Calculated properties

According to PBEsol on HSE06 geometries, Fe at an interstitial site (Fe$_\text{i}$) in wurtzite GaN (charge +1, spin 3/2, about C3v symmetry, nucleus: Ga with 4 N at 1.94 to 1.95 Å, 4.04 Å from the atom with the most spin, mean of 3 alike) has a ⁶⁹Ga quadrupole coupling constant of 6.80 MHz and a net spin within the atom's Voronoi cell of 0.013 electrons.
At the PBEsol on HSE06 geometries level, a missing Ga atom (VGa) in monoclinic Ga$_2$O$_3$ (charge 0, spin 1/2, on the Ga site with 4 O at a mean 1.84 Å, about C1 symmetry, nucleus: Ga with 5 O at 1.87 to 2.08 Å, part of the defect, 3.19 Å from the atom with the most spin) (remark: this charge is never the stable one) shows a ⁶⁹Ga quadrupole coupling constant of -26.0 MHz and a net spin within the atom's Voronoi cell of -0.001 electrons.